At the r2SCAN+rVV10 with independent particles and HSE06's gap level, orthorhombic TiNBr (titanium nitride bromide) in Pca2₁ (gap: HSE06, wavelength: 589, thickness: 500) shows an ion-clamped dielectric constant within the independent-particle approximation (IPA) of 4.96.
At the r2SCAN level, hexagonal Hf₉Re₄Be in P6₃/mmc shows a density of 14.66 g/cm3, an energy above the lowest-energy combination of other phases of -44 meV atom⁻¹, a cohesion energy of 6.82 eV/atom and an electronic DOS g(EF) of 0.61 per eV per atom.
At the r2SCAN level, monoclinic PaTaO₅ in C2/c (metal: Li, role: anode) shows a V_avg (vs. Li, lower cutoff 0.05 V) of 0.53 V, a Li storage capacity down to 0.05 V of 545 mAh/g and a volumetric change when discharged against lithium to a 0.05 V cut-off of 63 %.
At the r2SCAN+U level, Na4Ni2Sn5O14 in C2 shows a volume of 13.1 Å³ per atom.